1. orthorhombic Mg2YPd [Cmcm]: mBEEF (remark: doubtful: it includes the strain energy of another functional's geometry) enthalpy of formation -0.6 eV per atom
2. Au8ZnAl2 [P-1]: r²SCAN (remark: doubtful: it includes the strain energy of another functional's geometry) enthalpy of formation -0.2 eV per atom
3. monoclinic TaNi2Te3 [P2_1/m]: rVV10 enthalpy of formation -0.3 eV per atom
4. Hf5Ru4Ni [P4/mmm]: r2SCAN+rVV10 enthalpy of formation -0.8 eV per atom
5. hexagonal ScVB4 [P6/mmm]: OFR2 (remark: doubtful: it includes the strain energy of another functional's geometry) enthalpy of formation -0.9 eV per atom
6. NbMoS4 [Cm], sheet, 1 layer: PET-OMAD-S (machine-learned potential) (remark: doubtful: it includes the strain energy of another functional's geometry) enthalpy of formation -1.0 eV per atom
7. SrCaIn2Al2Te5Se3 [P1]: r²SCAN enthalpy of formation -1.1 eV per atom
8. eta-UO3: N12 (remark: doubtful: it includes the strain energy of another functional's geometry) enthalpy of formation -2.9 eV per atom [measured: UO3 (γ): formation enthalpy = -1223.8 kJ/mol (298.15 K)]
9. V4W3Mn [P4/mmm]: LDA (remark: doubtful: it includes the strain energy of another functional's geometry) enthalpy of formation -0.1 eV per atom
10. tetragonal CdHgGeSiP4 [I-4]: HSE06 enthalpy of formation -0.1 eV per atom
11. tetragonal MgFe4Sn6 [I-42m]: r2SCAN+rVV10 (remark: doubtful: it includes the strain energy of another functional's geometry) enthalpy of formation 0.1 eV per atom
12. tetragonal RhCo8 [I4/mmm]: r²SCAN (remark: doubtful: it includes the strain energy of another functional's geometry) enthalpy of formation 0.0 eV per atom
13. Ru2Ni3Al2Si3 [Amm2]: r²SCAN enthalpy of formation -0.6 eV per atom
14. orthorhombic CaAg2Ga [Pnma]: r²SCAN enthalpy of formation -0.3 eV per atom
15. orthorhombic BaMgSnAs2 [Cmc2_1]: HSE06 (remark: doubtful: it includes the strain energy of another functional's geometry) enthalpy of formation -0.8 eV per atom
16. orthorhombic Al2SiO5 [Cmcm]: optB86b-vdW (remark: doubtful: it includes the strain energy of another functional's geometry) enthalpy of formation -3.1 eV per atom [measured: Al2SiO5 (sillimanite, Pnma): formation enthalpy = -2585.8 kJ/mol (298.15 K)]